First-principles data

amorphous mixed oxide of indium, gallium and zinc in the atomic proportions 1:4:1, Ga atom (bonded to 4 O; 3.68 Å from the defect) at interstitial H (charge -1; as H on metal; nearest metals Ga at 1.6 Å, Zn at 2.4 Å, Ga at 2.8 Å, Zn at 2.9 Å and Ga at 3.0 Å); r2SCAN (remark: such values missed their lab check; a learned potential made the glass; usually not the lowest form at this charge); quadrupole coupling C_Q of ⁷¹Ga: 12.5 MHz; field-gradient asymmetry η: 0.20
amorphous In-Ga-O with In:Ga = 1:2, Ga atom (bonded to 4 O; 2.00 Å from the defect) at an O vacancy holding one H (charge -1; as H on metal; the missing O was bonded to 3 Ga; nearest metals Ga at 2.0 Å, Ga at 2.0 Å, Ga at 2.6 Å, In at 3.2 Å and Ga at 3.3 Å); r2SCAN (remark: such values missed their lab check; a learned potential made the glass; metals trap two of the electrons, and in HSE06 such forms are almost never as stable as charge +1); quadrupole coupling C_Q of ⁷¹Ga: 32.7 MHz; field-gradient asymmetry η: 0.11
amorphous Ga2O3, Ga atom (neighbours O at 1.83, 1.84 and 1.87 Å; H at 1.53 Å; nearest metal Ga at 3.01 Å; 1.53 Å from the defect) at interstitial H (charge -1; as H on metal; nearest metals Ga at 1.5 Å, Ga at 2.6 Å, Ga at 2.6 Å, Ga at 2.7 Å and Ga at 3.4 Å); HSE06 on r2SCAN geometries (remark: such values missed their lab check; a learned potential made the glass; usually not the lowest form at this charge); quadrupole coupling C_Q of ⁷¹Ga: -24.4 MHz; field-gradient asymmetry η: 0.60
amorphous Ga-Zn oxide (Ga:Zn = 2:1), Ga atom (bonded to 4 O at 1.78 to 1.92 Å), defect-free, quenched sample 4; HSE06 on r2SCAN geometries (remark: such values missed their lab check; a learned potential made the glass); quadrupole coupling C_Q of ⁷¹Ga: 19.0 MHz